{"compound": "gas-phase dissociative electron attachment e⁻ + MoO2(OMe) → MoO(OMe) + O⁻", "method": "CCSD(T)//ωB97X-D3(BJ)", "remark": "not checked against measurements; some of this molecule's thresholds have a large triples correction", "thermochemical threshold energy at 0 K [eV]": 5.01}
{"compound": "gas-phase dissociative electron attachment e⁻ + GaMe2(OSiMe3) → GaMe(OSiMe3)⁻ + CH3", "method": "PBE0-D3(BJ)//ωB97X-D3(BJ)", "remark": "not checked against measurements", "thermochemical threshold energy at 0 K [eV]": 1.60}
{"compound": "gas-phase ion-pair formation e⁻ + Hacnac → CH3NHC(CH)CH3⁺ (rearranged) + CH3CO⁻ + e⁻", "system": "parent molecule: 4-methylamino-3-penten-2-one", "method": "B2GP-PLYP-D3(BJ)//ωB97X-D3(BJ)", "remark": "not checked against measurements", "thermochemical threshold energy at 0 K [eV]": 8.95}
{"compound": "gas-phase dissociative electron attachment e⁻ + AsH2(OSiMe3) → AsH(OSiMe3) + H⁻", "method": "B2GP-PLYP-D3(BJ)//ωB97X-D3(BJ)", "remark": "not checked against measurements", "thermochemical threshold energy at 0 K [eV]": 2.32}
{"compound": "gas-phase ion-pair formation e⁻ + SiMe(OEt)2 → Si(OEt)2⁺ + CH3⁻ + e⁻", "method": "CCSD(T)//ωB97X-D3(BJ)", "remark": "not checked against measurements", "thermochemical threshold energy at 0 K [eV]": 10.01}
{"compound": "the gas-phase dissociative electron attachment e⁻ + CH3 → CH2⁻ + H", "method": "r2SCAN-D4//ωB97X-D3(BJ)", "remark": "not checked against measurements", "thermochemical threshold energy at 0 K [eV]": 4.09}
{"compound": "gas-phase ion-pair formation e⁻ + ZrCl(OMe)3 → ZrCl(OMe)2⁺ + OCH3⁻ + e⁻", "method": "r2SCAN-D4//ωB97X-D3(BJ)", "remark": "not checked against measurements", "thermochemical threshold energy at 0 K [eV]": 9.72}
{"compound": "gas-phase reaction e + C2H → CH + C⁺ + 2e", "system": "parent molecule: ethynyl radical", "method": "CCSD(T)//ωB97X-D3(BJ)", "remark": "not checked against measurements", "thermochemical threshold energy at 0 K [eV]": 18.71}
{"compound": "gas-phase dissociative electron attachment e⁻ + Fe(C4H6)(CO)3 → Fe(CO)3⁻ + 1,3-C4H6", "system": "ligand: butadiene", "method": "B2GP-PLYP-D3(BJ)//ωB97X-D3(BJ)", "remark": "not checked against measurements; the double hybrid and the other functionals disagree; a ground state's spin is unsure; spin-contaminated", "thermochemical threshold energy at 0 K [eV]": 2.10}
{"compound": "the gas-phase dissociative electron attachment e⁻ + GaMe(SMe) → GaMe + SMe⁻", "method": "B2GP-PLYP-D3(BJ)//ωB97X-D3(BJ)", "remark": "not checked against measurements", "thermochemical threshold energy at 0 K [eV]": 0.12}
{"compound": "gas-phase dissociative ionization e⁻ + W(vinyl)Cl5 → W(vinyl)Cl4 + Cl⁺ + 2 e⁻", "method": "PBE0-D3(BJ)//ωB97X-D3(BJ)", "remark": "not checked against measurements", "thermochemical threshold energy at 0 K [eV]": 14.91}
{"compound": "dissociative ionization of gaseous AlF(NH2) by electron impact to give AlF + NH2⁺ + 2 e⁻", "method": "r2SCAN-D4//ωB97X-D3(BJ)", "remark": "not checked against measurements", "thermochemical threshold energy at 0 K [eV]": 13.61}
{"compound": "the gas-phase dissociative electron attachment e⁻ + SiHBr3 → SiHBr2⁻ + Br", "method": "B2GP-PLYP-D3(BJ)//ωB97X-D3(BJ)", "remark": "not checked against measurements", "thermochemical threshold energy at 0 K [eV]": 1.35}
{"compound": "gas-phase dissociative ionization e⁻ + MoCp(OH)2 → MoCp(OH)⁺ + OH + 2 e⁻", "method": "ωB97M-V//ωB97X-D3(BJ)", "remark": "not checked against measurements; a ground state's spin is unsure", "thermochemical threshold energy at 0 K [eV]": 9.95}
{"compound": "dissociative electron attachment to gas-phase SnH2(PH3) yielding H⁻ and SnH(PH3)", "method": "B2GP-PLYP-D3(BJ)//ωB97X-D3(BJ)", "remark": "not checked against measurements", "thermochemical threshold energy at 0 K [eV]": 2.07}
{"compound": "gas-phase dissociative electron attachment e⁻ + InMe(OiPr) → InMe⁻ + OiPr", "method": "B2GP-PLYP-D3(BJ)//ωB97X-D3(BJ)", "remark": "not checked against measurements", "thermochemical threshold energy at 0 K [eV]": 1.85}